Computed values

Calculations on the Si_C–Ti_Si complex in 4H-silicon carbide in No. 186 (4H polytype, charge +1, spin 1/2, on the quasi-cubic site of C and the quasi-cubic site of Si, about C3v symmetry, nucleus: Si with 3 Si at 2.19 to 2.20 Å and 1 Ti at 2.49 Å, part of the defect and with the most spin) with PBEsol on HSE06 geometries yield a site spin magnetisation (Voronoi-cell integration) of 0.292 electrons.

With r2SCAN on HSE06 geometries, we obtain for the Zr_Hf–V_O complex in monoclinic hafnia in No. 14 (charge +1, spin 1/2, on the O site with 3 Hf at a mean 2.08 Å, about C1 symmetry, nucleus: Hf with 6 O at 2.03 to 2.16 Å, 4.1 Å from the atom with the most spin) a site spin magnetisation (Voronoi-cell integration) of 0.169 electrons.